Calculated properties

C9H14Br5Cu2N (space group P-1, no. 2)
functional: r2SCAN+rVV10
single-crystal elastic constant C44: 6.7 GPa
single-crystal elastic constant C55: 4.8 GPa
single-crystal elastic constant C66: 5.6 GPa
single-crystal elastic constant C14: 1.5 GPa
single-crystal elastic constant C15: -2.4 GPa
single-crystal elastic constant C16: -3.7 GPa

RbIF6 (space group R-3, no. 148)
functional: r2SCAN meta-GGA
average QTAIM atomic volume of Rb: 25.8 Å^3
average QTAIM atomic volume of I: 11.8 Å^3
average QTAIM atomic volume of F: 16.2 Å^3

Pd2AlSn4 (space group R-3m, no. 166)
functional: r2SCAN meta-GGA
plasma frequency: 5.38 eV
v_F,rms: 8.15 ×10⁵ m/s
figure of merit ρ_0λ: 14.6 ×10⁻¹⁶ Ω m²
ω_p,min: 5.04 eV
plasma frequency along the direction where it is highest: 5.54 eV
ρλ product along the best axis: 13.9 ×10⁻¹⁶ Ω m²

BaSeS2 (space group C2/c, no. 15)
functional: r2SCAN+rVV10 shifted to the HSE06 gap
theoretical absorption onset relative to the band gap: 0.40 eV
E_onset (direct absorption, α = 10/μm): 3.18 eV
absorption coefficient at 589 nm from direct transitions: 1.1 per μm
ideal solar cell efficiency for a 0.5 μm thick absorber with direct absorption only: 15.7 %